Simulation summary

Compound	Symmetry	Method	Line resistivity at 8 nm linewidth and 300 K (square cross-section, r2SCAN) [μΩ-cm]
CdLiPd2	P4/mmm	DFT (r2SCAN)	14.2
Sc3Be8Si2P6	P-3m1	DFT (r2SCAN)	70.8
Y3GaBr3	Pm-3m	DFT (r2SCAN)	84.4
LaMg2Si2	P4/mmm	DFT (r2SCAN)	42.5